Computed values

At the r²SCAN+rVV10 level, C18H15Cl3O2 [P-1, triclinic] shows a NN H–O separation of 1.03 Å, a NN C–H separation of 1.08 Å, a NN C–O separation of 1.30 Å, a nearest-neighbour C–C distance of 1.37 Å, a NN C–Cl separation of 1.77 Å and a NN H–Cl separation of 1.84 Å.